First-principles data

interstitial oxygen in an amorphous HfO2 stack between Ti3AlC(001) electrodes, 1.8 Å from the outermost electrode layer at interface 2, areal density 7.2×10¹³ cm⁻²
functional: r2SCAN meta-GGA
remark: one site in one model; not checked against measurements
formation energy at the Fermi energy of the electrode, using the O2 molecule as the chemical potential reference: -5.48 eV

Hf_Al in Al3Ta(110) (Al termination, depth 1.1 Å)
functional: rev-vdW-DF2
height of the hafnium atom over the uppermost atoms of the pristine surface: -1.18 Å
Hf off-centering distance: 0.12 Å
shortest d(Hf–Al): 2.81 Å
shortest d(Hf–Ta): 2.82 Å
Bader net atomic charge Q(Hf): 0.75 e
largest atomic displacement in the host lattice: 0.11 Å

otherwise adsorbate-free GaAs(110) surface, reaction PH2* → PH* + H* (decomposition of an adsorbed fragment; the group's H moves to a surface As atom that is three or more bonds from its site, and its P atom bonds to a surface Ga atom that is two bonds from its site) at two bonded surface atoms (Ga-PH2 and As-H), slab model with a 1.35 nm² lateral cell
functional: ωB97M-V//r2SCAN+rVV10
remark: r2SCAN+rVV10 missed its lab check on barriers
activation energy Ea: 2.24 eV
backward reaction barrier: 0.67 eV

Mg2Ir5GaB2 (P4/mbm, #127), at the r2SCAN equilibrium geometry
functional: LAK + Boltzmann transport with a constant relaxation time
remark: the same calculation in r2SCAN missed its lab check on Hall coefficients for a constant mean free path
ordinary Hall coefficient R0 at 295 K in a weak field parallel to a (negative for electron-like carriers): 2.62 ×10⁻¹⁰ m³/C
low-field ordinary Hall coefficient RH at 295 K for B ∥ c: 3.36 ×10⁻¹⁰ m³/C
directionally averaged low-field Hall coefficient R0 at T = 295 K: 2.87 ×10⁻¹⁰ m³/C

Si-N bond-breaking reaction in wet etching of silicon nitride by aqueous H3PO4 plus H3O⁺ (cluster model Si(NHSiH3)2(OH)-NHSiH3), 1 M pre-complexed etchant, +3 explicit H2O, associative route
functional: ωB97M-V/SMD//B3LYP-D4
remark: this method missed its lab check
complexation free energy at 25 °C (reactant complex minus separated reactants): 9.8 kJ mol⁻¹
Gibbs free energy of the first transition state (Si-O bond formation) relative to the separated reactants at 25 °C: 35.8 kJ mol⁻¹
Gibbs free energy of the first intermediate (adduct) relative to the separated reactants at 25 °C: 12.3 kJ mol⁻¹
relative Gibbs energy of the adduct INT2 (25 °C, separated reactants as zero): -0.4 kJ mol⁻¹
relative free energy of the second transition structure (H transfer) at 25 °C, with the sum of the isolated reactants set to zero: 0.2 kJ mol⁻¹
ΔG(separated reactants → adduct IM3) at 25 °C: -9.8 kJ mol⁻¹

hydrogenated amorphous silicon carbonitride (SiCN:H) with 39% H (modelled as Si36N22C28H54), reaction Si-N + HCl → Si-Cl + H-N of one molecule with one Si-N bond, at one 1.77 Å bond picked for a low transition state, with the attacked Si bonded to 1 H, 1 N and 2 C, and the leaving N to 1 H and 2 Si at angles of 114° and 121° to the bond, with the molecule beside it, before it reacts
functional: r2SCAN+rVV10
remark: the glass is a bond-switching model
Si–N distance (attacked atom to leaving atom): 1.76 Å
distance between the attacked Si and the Cl of the molecule: 3.89 Å
distance between the Cl of the molecule and the transferred H: 1.31 Å
distance between the leaving N and the transferred H: 3.44 Å

Si (elemental silicon) (Fd-3m, #227), ordered Sn-for-Si substitution (1 per 32 Si sites), I-43m Si31Sn cell, zero net charge, [111] tensile loading, transverse and shear stresses relaxed
functional: RPBE
true stress at 15% elongation: 17.1 GPa
true stress at 17.5% elongation: 17.5 GPa
true stress at 20% elongation: 17.2 GPa
true stress at 22.5% elongation: 5.37 GPa

Si(NH2)3-NH2 + HCl reaction in water (Si–N bond breaking, silicon nitride cluster model), 3 extra explicit H2O, [preassociated etchant] = 1 M, direct route, no adduct
functional: ωB97M-V/SMD//B3LYP-D4
remark: this method missed its lab check
ΔE_elec of the reactant complex vs. separated reactants: -95.9 kJ mol⁻¹
electronic energy of the transition state relative to the separated reactants (Si-Cl forms and Si-N breaks): -40.6 kJ/mol
electronic energy of the post-reaction complex with respect to the separated reactants: -118.1 kJ mol⁻¹

unsupported 6-cation-layer HfO2 (100) slab cleaved from the centrosymmetric orthorhombic Pbcn phase, indexed using lattice parameters 4.9, 5.7 and 5.2 Å, applied biaxial strain of -1.5%, nothing adsorbed
functional: one-shot HSE06 on r2SCAN+rVV10 orbitals and geometries
remark: not checked against measurements; the k-mesh can miss a band edge
bulk-referenced electron affinity (average of the two surfaces): 1.98 eV

AlAs (aluminium arsenide), Ga_Al defect, zero net charge
functional: r2SCAN + T-matrix and Boltzmann transport
remark: this method missed its lab check
κ_lat(300 K) at a defect concentration of 1×10¹⁷ cm⁻³: 100 W m⁻¹ K⁻¹
phonon heat conductivity for 1 × 10¹⁸ defects per cubic centimetre at 300 K: 99.5 W m⁻¹ K⁻¹
lattice thermal conductivity at 300 K for a defect concentration of 1 × 10¹⁹ cm⁻³: 91.3 W m⁻¹ K⁻¹
lattice thermal conductivity at 300 K for a defect concentration of 1 × 10²⁰ cm⁻³: 58.7 W m⁻¹ K⁻¹
lattice thermal conductivity (LTC) with 1 × 10^21 defects/cm^3 at T = 300 K: 25.4 W m⁻¹ K⁻¹

amorphous oxide with a metal composition of In:Ga:Zn = 5:1:3, O atom (bonded to 3 In at 2.11 to 2.21 Å), defect-free, melt-quenched sample 1
functional: r2SCAN with semicore states
remark: such values missed their lab check; a learned potential made the glass
¹⁷O quadrupole coupling C_Q (eQV_zz/h): -3.51 MHz

Al0.75Sc0.25N:Y (16.7 cat%), layered hexagonal structure with the layers fixed flat, film constrained in plane to the (0001) net of the wurtzite phase, equibiaxial strain -3%, alloy modeled by one Al28Sc12Y8N48 SQS
functional: r2SCAN+rVV10
N effective coordination number: 3.1
mean bond length around N: 1.893 Å

ligand dissociation step on Cu(111) (BHOC(CF3)(CHC(CF3)(O))* → hfac* + BH*), hfac: hexafluoroacetylacetonate
functional: harmonic transition-state theory on RPBE//rev-vdW-DF2
log10(kf/s⁻¹) at 200 °C: 9.7
log10(kf/s⁻¹) at 300 °C: 10.5
log10(kf/s⁻¹) at 400 °C: 11.0
base-10 logarithm of the per-site reverse rate constant in s⁻¹ at 300 °C and unit coverages: 10.3

gas-phase dissociative ionization e⁻ + ZrCp(NMe2) → Zr(NMe2) + Cp⁺ + 2 e⁻
functional: ωB97M-V//ωB97X-D3(BJ)
remark: not checked against measurements; a ground state's spin is unsure
thermodynamic threshold (T = 0 K): 12.69 eV

RhHg2 (P4/mmm, #123), at the r2SCAN equilibrium geometry
functional: r2SCAN with spin–orbit coupling + Boltzmann transport with a constant relaxation time
remark: the same calculation in r2SCAN missed its lab check on Hall coefficients for a constant mean free path; a component's sign depends on the scattering that is assumed
ordinary Hall coefficient R0 at 295 K in a weak field parallel to a (negative for electron-like carriers): -1.29 ×10⁻¹⁰ m³/C
low-field ordinary Hall coefficient RH at 295 K for B ∥ c: -0.500 ×10⁻¹⁰ m³/C
directionally averaged low-field Hall coefficient R0 at T = 295 K: -1.03 ×10⁻¹⁰ m³/C

the gas-phase reaction SnI4 + H2O → SnI3(OH) + HI
functional: PBE0-D3(BJ)
remark: not checked against measurements; the saddle lies below the separated products; the barrier from the reactants' complex may be much higher
apparent enthalpy barrier of the single step at 298 K, relative to infinitely separated reactants: 84.5 kJ mol⁻¹
ΔS‡ (298 K, 1 bar), one step, relative to separated reactants: -126 J/(mol K)

β-trisilicon tetranitride, N_i defect, most stable geometry for each charge state
functional: HSE06 hybrid DFT
remark: not checked against measurements
defect relaxation volume for q = 0: 11.5 Å3

rock salt GaN with Sc on 25% of the cation sites, stress-free, one quasi-random Ga36Sc12N48 cell
functional: DFT-LDA
remark: the same calculation in r2SCAN+rVV10 missed its lab check
relative energy with respect to the wurtzite phase: 415.8 meV per formula unit

alpha-aluminum(III) oxide (R-3c, #167), Zr_Al defect, charge -1, spin 1, about C3 symmetry, nucleus: Zr with 6 O at 2.12 to 2.23 Å, part of the defect and with the most spin
functional: HSE06 hybrid DFT
remark: not checked against measurements
⁹¹Zr quadrupole coupling constant CQ: -64.6 MHz
ηQ: 0.00

H_i in amorphous InGaZnO4, site-averaged
functional: HSE06 hybrid DFT
remark: a learned potential made the glass; not checked against measurements
minimum single-hop proton migration barrier to another O, q = +1: 0.69 eV

Mo3Al (Pm-3n), randomly placed Mo vacancies, 12.0 per 100 lattice sites, or 16% of the Mo sites
functional: DFT (PBEsol)
RMS atomic displacement from lattice sites: 0.12 Å
largest principal strain against the perfect crystal at equal volume (in any cell, uncertain by up to 2 points): 0.7 %

the second intermediate in the aqueous cleavage of the Al-O bond of Al(OH)2(H2O)-OSi(OH)3 (a cluster model of a silicate of Al) by NH3, 3 further explicit waters, etchant at 1 mol/L, a path on which the metal first binds the new group; at this point: with the bond whole and a new group other than water on the metal
functional: B3LYP-D4/C-PCM
internuclear distance of the scissile Al–O bond to the leaving group: 2.049 Å
new-bond length d(Al–N): 2.046 Å
new bond–leaving group bond angle: 178 °

H_i in amorphous In2O3, number of atoms: 180, sample index: 4
functional: r2SCAN meta-GGA
remark: a learned potential made the glass; not checked against measurements; the RPA puts such levels lower in energy
Ec − E(+1/-1) between the ground-state sites of the two charge states (q = -1: hydride only): -1.30 eV

gas-phase dissociative electron attachment e⁻ + PH2(OtBu) → PH(OtBu) + H⁻
functional: ωB97M-V//ωB97X-D3(BJ)
remark: not checked against measurements
thermodynamic threshold (T = 0 K): 2.48 eV